{"compound": "TlLi2SbO4", "space_group": "I-42m, no. 121", "method": "GAM", "remark": "without LO-TO splitting", "highest phonon wavenumber at q = 0 (without LO–TO splitting) [1/cm]": 696}
{"compound": "InTl2ScCl6", "space_group": "R3, no. 146", "system": "uniaxial strain ∥ [1-100]: +3%, transverse dimensions constant", "method": "PBEsol", "remark": "without LO-TO splitting", "highest phonon wavenumber at q = 0 (without LO–TO splitting) [1/cm]": 263}